First-principles data

HSE06 hybrid DFT run on orthorhombic Ba2Pt5Ga4 (Fmmm), substitutional Cd impurity at the Ga site, 1-in-12 replacement finished: density of electronic states g(E) within roughly 0.4 eV on either side of the Fermi level = 0.299 states/eV per atom
r2SCAN meta-GGA run on tetragonal CuIn3As2Te2 (P-4m2), substitutional Mn impurity at the Cu site, 1-in-4 replacement (remark: doubtful) finished: substitutional energy = -0.35 eV
DFT (PBEsol) run on CeRuSn (C2/m), (010) surface, 4.8 Å film finished: E_vac − E_F = 4.01 eV
r2SCAN meta-GGA run on monoclinic Ag5Cu2 (C2/m), neutral Cu vacancy, supercell of 35 atoms finished: density of electronic states g(E) within roughly 0.4 eV on either side of the Fermi level = 0.277 states/eV per atom
r2SCAN meta-GGA run on (10-11) rhombohedral Pt3Au2 surface (R-3m), slab thickness = 9.7 Å finished: surface energy = 1.54 J/m2
DFT (PBEsol) run on (001) monoclinic CoGeO3 surface (C2/c), slab thickness = 7.4 Å finished: surface energy = 1.21 J/m2
r2SCAN+rVV10 run on trigonal AuAg (P-3m1) (remark: doubtful) finished: density of electronic states g(E) within roughly 0.4 eV on either side of the Fermi level = 0.323 states/eV per atom
PBEsol+DMFT run on orthorhombic LaTiO3 (Pnma) finished: largest paramagnetic-state d-shell local moment at long times = 0.419 μB, maximum equal-time d-shell moment = 1.349 μB
r2SCAN meta-GGA run on tetragonal RuCoCu2 (P4/mmm), substitutional Pt impurity at the Co site, 1-in-9 replacement finished: density of electronic states g(E) within roughly 0.4 eV on either side of the Fermi level = 0.742 states/eV per atom, DOS spin polarization near E_F = -15.82 %, M_tot per cell = 28.16 μB, largest local spin magnetic moment μ_spin = 2.069 μB
DFT (PBEsol) run on hexagonal MnNi6Sb (P-6m2), substitutional Pt impurity at the Ni site (site 2 of 2), 1-in-18 replacement (remark: not the ground state) finished: substitutional energy = -0.10 eV
HSE06 hybrid DFT run on (100) tetragonal La2Ni2Ga surface (P4/mbm), slab thickness = 7.2 Å finished: density of electronic states g(E) within roughly 0.2 eV on either side of the Fermi level = 0.512 states/eV per atom
HISS run on beta-Ti3Au, substitutional Pt impurity at the Ti site, 1-in-24 replacement finished: density of electronic states g(E) within roughly 0.4 eV on either side of the Fermi level = 0.503 states/eV per atom
r2SCAN+SOC run on monoclinic InAl5N3As3 (Cm) (remark: doubtful: it includes the strain energy of another functional's geometry) finished: ΔH_f = -0.59 eV per atom
r2SCAN meta-GGA run on CaMnCl4, isolated sheet finished: largest local spin magnetic moment μ_spin = 4.588 μB
HSE06 hybrid DFT run on (11-20) rhombohedral Cd3HgZnS5 surface (R3m), slab thickness = 8.1 Å finished: mean nearest-neighbor separation = 2.428 Å, film thickness (nucleus to nucleus) = 6.720 Å, separation of the closest pair of atoms = 2.269 Å
HSE06 hybrid DFT run on FeCo5 (P4/mmm), (101) surface, 14.3 Å film finished: theoretical E_g = 0.00 eV
vdW-DF3-opt1 run on (100) tetragonal La2Pd2Ge surface (P4/mbm), slab thickness = 11.3 Å finished: E_vac − E_F = 3.05 eV
r2SCAN meta-GGA run on Mg2SiGeO6 (C2/m) finished: volume per atom = 8.6 Å^3/atom
HSE06 hybrid DFT run on trigonal Au5Ag6In3 (P3m1) finished: ΔH_f = 0.00 eV per atom
PET-OMat-S (machine-learned potential) run on trigonal Ga8P3As2Sb3 (P3m1), neutral native P interstitial, relative to the pure elements, supercell of 48 atoms finished: formation energy E_f = 1.78 eV
DFT (PBEsol) run on KLiBr2 (Cmcm), (010) surface, 7.2 Å film finished: E_vac − E_VBM = 6.62 eV
r2SCAN+SOC run on orthorhombic Ca2Cu4GeAs3 (C222), substitutional P impurity at the As site (4-fold site), 1-in-9 replacement finished: density of electronic states g(E) within roughly 0.4 eV on either side of the Fermi level = 0.276 states/eV per atom
HSE06 hybrid DFT run on (010) monoclinic Ag3Cd2BiO6 surface (C2/m), slab thickness = 5.1 Å finished: theoretical E_g = 1.23 eV
r2SCAN-L run on tetragonal TiMoAl6 (P4/mmm), neutral N interstitial, relative to the pure elements, supercell of 32 atoms (remark: doubtful: it includes the strain energy of another functional's geometry) finished: formation energy E_f = -0.20 eV